Calculations on the gas-phase dissociative ionization e⁻ + SnF4(py) → SnF3(py)⁺ + F + 2 e⁻ (py: pyridine) with r2SCAN-D4//ωB97X-D3(BJ) (remark: not checked against measurements) yield a thermochemical threshold energy at 0 K of 11.87 eV.

With r2SCAN-D4//ωB97X-D3(BJ), we obtain for dissociative ionization of gaseous MgCl(NH2) by electron impact to give MgCl + NH2⁺ + 2 e⁻ (remark: not checked against measurements) a thermochemical threshold energy at 0 K of 14.39 eV.

With r2SCAN-D4//ωB97X-D3(BJ), we obtain for the gas-phase electron-impact dissociative ionization e + NbCl4(NCO) → NbCl4⁺ + NCO + 2e (remark: not checked against measurements) a thermochemical threshold energy at 0 K of 10.90 eV.

Calculations on the gas-phase dissociative electron attachment e⁻ + AlH2(OMe) → AlH(OMe) + H⁻ with PBE0-D3(BJ)//ωB97X-D3(BJ) (remark: not checked against measurements) yield a thermochemical threshold energy at 0 K of 2.78 eV.

Calculations on dissociative ionization of gaseous SiH(CF3) by electron impact to give SiH + CF3⁺ + 2 e⁻ with B2GP-PLYP-D3(BJ)//ωB97X-D3(BJ) (remark: not checked against measurements) yield a thermochemical threshold energy at 0 K of 12.00 eV.

With PBE0-D3(BJ)//ωB97X-D3(BJ), we obtain for the gas-phase dissociative ionization e⁻ + VO(OiPr) → VO + OiPr⁺ (rearranged) + 2 e⁻ (remark: not checked against measurements) a thermochemical threshold energy at 0 K of 9.45 eV.

Calculations on electron-impact ion-pair formation from gas-phase VO(NH2)3 giving V(NH2)3⁺ and O⁻ with CCSD(T)//ωB97X-D3(BJ) (remark: not checked against measurements; some of this molecule's thresholds have a large triples correction) yield a thermochemical threshold energy at 0 K of 12.12 eV.

With B2GP-PLYP-D3(BJ)//ωB97X-D3(BJ), we obtain for the ionizing collision of an electron with a free CH3Br molecule producing CH3 + Br⁺ + 2e (remark: this method's mean absolute error is over its lab check's limit) a thermochemical threshold energy at 0 K of 14.52 eV.

Calculations on the gas-phase dissociative electron attachment e⁻ + N2H2 → NH⁻ + NH (parent molecule: diazene) with B2GP-PLYP-D3(BJ)//ωB97X-D3(BJ) (remark: not checked against measurements) yield a thermochemical threshold energy at 0 K of 4.80 eV.

Calculations on the gas-phase dissociative ionization e⁻ + MoO2EtCl → MoO2Cl + C2H5⁺ + 2 e⁻ with ωB97M-V//ωB97X-D3(BJ) (remark: not checked against measurements) yield a thermochemical threshold energy at 0 K of 10.78 eV.

With PBE0-D3(BJ)//ωB97X-D3(BJ), we obtain for the gas-phase dissociative electron attachment e⁻ + RuI2 → RuI⁻ + I (remark: not checked against measurements) a thermochemical threshold energy at 0 K of 1.28 eV.

With CCSD(T)//ωB97X-D3(BJ), we obtain for the gas-phase dissociative ionization e⁻ + ReF6 → ReF5 + F⁺ + 2 e⁻ (remark: not checked against measurements; some of this molecule's thresholds have a large triples correction) a thermochemical threshold energy at 0 K of 21.20 eV.

With ωB97M-V//ωB97X-D3(BJ), we obtain for the gas-phase DEA reaction SnCl4(NH3) + e⁻ → SnCl3(NH3) + Cl⁻ (remark: not checked against measurements) a thermochemical threshold energy at 0 K of -0.17 eV.

Calculations on the gas-phase dissociative ionization e⁻ + InCl3(NHMe2) → InCl3 + HNMe2⁺ + 2 e⁻ with PBE0-D3(BJ)//ωB97X-D3(BJ) (remark: not checked against measurements) yield a thermochemical threshold energy at 0 K of 9.52 eV.

With ωB97M-V//ωB97X-D3(BJ), we obtain for the gas-phase dissociative ionization e⁻ + CHF2CF2CHF2 → CHF2CF2CHF⁺ + F + 2 e⁻ (parent molecule: 1,1,2,2,3,3-hexafluoropropane) a thermochemical threshold energy at 0 K of 14.11 eV.

With CCSD(T)//ωB97X-D3(BJ), we obtain for the gas-phase dissociative electron attachment e⁻ + GaMe(OMe) → Ga(OMe) + CH3⁻ (remark: not checked against measurements) a thermochemical threshold energy at 0 K of 0.81 eV.

With CCSD(T)//ωB97X-D3(BJ), we obtain for the gas-phase DEA reaction SI2 + e⁻ → SI⁻ + I (remark: not checked against measurements) a thermochemical threshold energy at 0 K of -1.01 eV.

With r2SCAN-D4//ωB97X-D3(BJ), we obtain for the gas-phase dissociative ionization e⁻ + nPrNH2 → C2H5⁺ + CH2NH2 + 2 e⁻ (parent molecule: propylamine) a thermochemical threshold energy at 0 K of 11.32 eV.

With ωB97M-V//ωB97X-D3(BJ), we obtain for the gas-phase ion-pair formation e⁻ + GaH2Br → GaH2⁺ + Br⁻ + e⁻ (remark: not checked against measurements) a thermochemical threshold energy at 0 K of 7.62 eV.

With PBE0-D3(BJ)//ωB97X-D3(BJ), we obtain for the gas-phase dipolar dissociation Si2H5(NiPr2) + e⁻ → NiPr2⁺ (rearranged) + Si2H5⁻ + e⁻ (parent molecule: (diisopropylamino)disilane) (remark: not checked against measurements) a thermochemical threshold energy at 0 K of 6.86 eV.

Calculations on the gas-phase ion-pair formation e⁻ + GeMe3(CF3) → GeMe3⁺ + CF3⁻ + e⁻ with B2GP-PLYP-D3(BJ)//ωB97X-D3(BJ) (remark: not checked against measurements) yield a thermochemical threshold energy at 0 K of 8.12 eV.

With PBE0-D3(BJ)//ωB97X-D3(BJ), we obtain for the gas-phase dissociative ionization e⁻ + AlMe2(NSi2H6) → AlMe(NSi2H6)⁺ (rearranged) + CH3 + 2 e⁻ (remark: not checked against measurements) a thermochemical threshold energy at 0 K of 9.58 eV.

With CCSD(T)//ωB97X-D3(BJ), we obtain for the gas-phase DEA reaction MoCl4(NH2) + e⁻ → MoCl3(NH2) + Cl⁻ (remark: not checked against measurements; some of this molecule's thresholds have a large triples correction) a thermochemical threshold energy at 0 K of -1.01 eV.

With B2GP-PLYP-D3(BJ)//ωB97X-D3(BJ), we obtain for the gas-phase dissociative ionization e⁻ + H2O2 → OH⁺ + OH + 2 e⁻ (parent molecule: hydrogen peroxide) (remark: this method's mean absolute error is over its lab check's limit) a thermochemical threshold energy at 0 K of 14.84 eV.